alpha-quartz SiO2 (P3221), C-Cu pair (C_O–Cu_i), μ_tot(q = +3) = 0 μB, μ_tot(q = +2) = 1 μB, q = +2 in a metastable atomic configuration / HISS (remark: the same atoms are lower as another defect; the pair isn't bound at some charges; an unsure charge correction; one vibration describes it poorly; such values missed their lab check) / HR factor, q = +3, starting at the q = +2 geometry: 93 / effective phonon energy ħΩ in charge state +3, along the +3/+2 configuration coordinate: 16 meV / HR factor, q = +2, starting at the q = +3 geometry: 73 / effective phonon energy ħΩ in charge state +2, along the +3/+2 configuration coordinate: 19 meV / emission FWHM at 0 K for electron capture in charge state +3: 0.57 eV